Task: estimate the HSE result for ZrSi2C3 (space group Imm2, orthorhombic).
Answer: volume 12.1 Å³ per atom

Task: estimate the HSE result for LuAgZn2 (space group R-3m, rhombohedral) (at the lattice parameters of LaAgZn2).
Answer: density of states within about 0.2 eV of the Fermi level 0.648 states/eV per atom and mean Fermi velocity 6.213 10⁵ m/s

Task: estimate the OFR2 result for fluorite-type platinum dialuminide.
Answer: theoretical band gap 0.00 eV
Experimentally, it has a band gap of 0 eV (a metal, no gap).

Task: estimate the PBEsol on HSE06 bands + spin-orbit coupling result for wurtzite zinc sulfide (sheared by +3% between the [0001] and [11-20] axes).
Answer: electron mobility at 300 K (mean over directions) 437.4 cm²/(V s) and hole mobility at 300 K (mean over directions) 45.31 cm²/(V s)
As measured, unstrained ZnS (phase not stated) has an electron mobility of 180 cm²/(V s) (298 K) and a hole mobility of 10 cm²/(V s) (300 K, high purity).

Q: What does PET-MAD-S 1.6 (machine-learned potential) give for TiNbMoCu (space group F-43m, cubic) (-0.5% isotropic strain within the (001) plane)?
A: The volume is 15.3 Å³ per atom.

Task: estimate the GGA-PBEsol result for GaAl3BAs5 (space group R3m, rhombohedral) (-0.75% isotropic strain within the (0001) plane).
Answer: energy relative to the unstrained cell 1.212 meV/atom and mean in-plane stress, positive in tension -1.246 GPa

Q: What does HISS give for PtSbTe (space group Pmn21, orthorhombic)?
A: The density of states within about 0.2 eV of the Fermi level is 0.420 states/eV per atom.

Task: estimate the r2SCAN+rVV10 result for MoRuNiAl (space group F-43m, cubic) (at the lattice parameters of TiRuNiAl).
Answer: density of states within about 0.2 eV of the Fermi level 0.934 states/eV per atom, mean Fermi velocity 2.307 10⁵ m/s, spin polarisation near the Fermi level -62.46 % and largest spin moment on one atom 0.631 μB

Task: estimate the HSE result for Ca2OsO6 (space group P-3, trigonal).
Answer: volume 11.9 Å³ per atom

Task: estimate the r²SCAN result for MgZnSSe (space group Pmm2) (+1% biaxial strain in the (001) plane).
Answer: longest distance from Zn to its first shell of neighbours 2.460 Å and strain normal to the (001) plane -1.309 %

Task: estimate the LDA+U+SOC result for LaIr (space group P63/mmc).
Answer: density of states within about 0.2 eV of the Fermi level 0.405 states/eV per atom

Q: What does MS0 give for Ga2Al2N3P (space group Cmm2, orthorhombic) (+0.5% isotropic strain within the (001) plane)?
A: The energy relative to the unstrained cell is 0.466 meV/atom and the mean in-plane stress, positive in tension is 1.252 GPa.